DFT (r2SCAN) run on GeLaNNi (space group P4/nmm) (remark: the magnetic order is undecided) finished: largest site-resolved magnetic moment = 0.35 μB, magnetization = 0.00 T, Fermi-level spin polarization magnitude = 0.0 %, ferromagnetic stabilization energy relative to the lowest competing magnetic order = -3 meV per magnetic atom
DFT (r2SCAN) run on Mn2NiPt intermetallic (space group Pmmm) finished: largest site-resolved magnetic moment = 3.81 μB, magnetization = 0.00 T, Fermi-level spin polarization magnitude = 0.0 %, ferromagnetic stabilization energy relative to the lowest competing magnetic order = -90 meV per magnetic atom
r2SCAN+U+rVV10 run on CaV2O5 (calcium vanadium oxide) (space group Cmcm) finished: largest site-resolved magnetic moment = 0.71 μB, magnetization = 0.00 T, ferromagnetic stabilization energy relative to the lowest competing magnetic order = -7 meV per magnetic atom
DFT (r2SCAN) run on AlV2S4 (aluminum vanadium sulfide) (space group I4_1md) finished: largest site-resolved magnetic moment = 1.97 μB, magnetization = 0.00 T, ferromagnetic stabilization energy relative to the lowest competing magnetic order = -47 meV per magnetic atom
DFT (r2SCAN) run on RbFeTi3O8 (rubidium iron titanium oxide) (space group Amm2) finished: largest site-resolved magnetic moment = 3.75 μB, magnetization = 0.00 T, ferromagnetic stabilization energy relative to the lowest competing magnetic order = -132 meV per magnetic atom
DFT (PBE) run on RbFe2F6 (rubidium iron fluoride) (space group Imma) finished: largest site-resolved magnetic moment = 3.66 μB, magnetization = 0.00 T, Fermi-level spin polarization magnitude = 0.0 %, ferromagnetic stabilization energy relative to the lowest competing magnetic order = -69 meV per magnetic atom
DFT (r2SCAN) run on PbCr2S4 (lead chromium sulfide) (space group Fd-3m) finished: largest site-resolved magnetic moment = 2.90 μB, magnetization = 0.46 T, ferromagnetic stabilization energy relative to the lowest competing magnetic order = 21.1 meV per magnetic atom
DFT (PBE) run on FeNiGa intermetallic (space group P6_3/mmc) finished: largest site-resolved magnetic moment = 2.49 μB, magnetization = 0.83 T, Fermi-level spin polarization magnitude = 58 %, ferromagnetic stabilization energy relative to the lowest competing magnetic order = 26 meV per magnetic atom